clean tungsten (110) surface, HfCl4 adsorbed on a full inhibitor layer of diethyl sulfide (bound by Et2S → C2H5S* + C2H5*; 2.7 per nm²), 1.48 nm² cell
functional: optB88-vdW//r2SCAN+rVV10
remark: not checked against measurements
molecular adsorption energy (negative if bound): -0.63 eV

pristine TiN(100), tricarbonyl(trimethylenemethane)ruthenium adsorbed on a full inhibitor layer of hexanethiol (bound by HexSH → C6H13S* + ½ H2; 5.6 per nm²), less one molecule per cell,, 1.78 nm² cell
functional: rev-vdW-DF2//r2SCAN+rVV10
remark: not checked against measurements; its electronic state is in doubt
molecular adsorption energy (negative if bound): -0.49 eV

a-HfO2 slab with 6.7 surface OH per nm², thiophene adsorbed, 1.19 nm² cell
functional: optB88-vdW//r2SCAN+rVV10
remark: not checked against measurements; one patch of a glass that a learned potential made
molecular adsorption energy (negative if bound): -0.83 eV

a-Al2O3 slab with 7.2 surface OH per nm², dicarbonyl(methylcyclopentadienyl)(nitrosyl)molybdenum adsorbed on a full inhibitor layer of acetic acid (bound by AcOH + OH* → C2H3O2* + H2O; 5.4 per nm²), less one molecule per cell,, 1.11 nm² cell
functional: optB88-vdW//r2SCAN+rVV10
remark: not checked against measurements; one patch of a glass that a learned potential made; the reference layer relaxed to a lower form; the slab has a lower form
molecular adsorption energy (negative if bound): -1.14 eV